r²SCAN on r²SCAN+rVV10 geometries gives a C atom (in a molecule with no bond to the surface; bonded to H and 2 O) of intact adsorbed HCOOH on SiO2(101) (α-cristobalite, OSiMe3: 2.4 nm⁻², OH: 2.4 nm⁻²) (coverage 0.61 per nm²) (remark: one of several forms of this termination; at best metastable, as a reacted form is lower) a net Bader charge of the carbon atom in the ground state of 1.65 e.
r²SCAN on r²SCAN+rVV10 geometries predicts that a C atom (in C5HF6O2, which has no bond to the surface; bonded to H and 2 C) of reacted hexafluoroacetylacetone (enol) (split into C5HF6O2 (with no bond to the surface) and H (on O)) on hydroxylated (0001) surface of α-Al2O3 with a bridging OH density of 15.3 nm⁻² (coverage 0.73 per nm²) (remark: other products may be lower) has a net Bader charge of the carbon atom in the ground state of 0.02 e, a Bader charge of C with the core hole (hole charge included) of -1.24 e and a number of electrons gained by the adsorbate on core-hole formation from Bader analysis, which overestimates the charge transfer of 0.09.
r²SCAN on r²SCAN+rVV10 geometries predicts that a C atom (bonded to 3 H and C) of intact adsorbed acetic acid on aminated (001)-oriented monoclinic HfO2 with surface densities of 3.8 nm⁻² for bridging NH2 and 3.8 nm⁻² for bridging OH (coverage 0.95 per nm²) (remark: the surface is metastable, as it has a lower form; at best metastable, as a reacted form is lower; a bond of the surface opens) has a net Bader charge of the carbon atom in the ground state of -0.02 e, a Bader charge of C with the core hole (hole charge included) of -1.08 e and a number of electrons gained by the adsorbate on core-hole formation from Bader analysis, which overestimates the charge transfer of 0.22.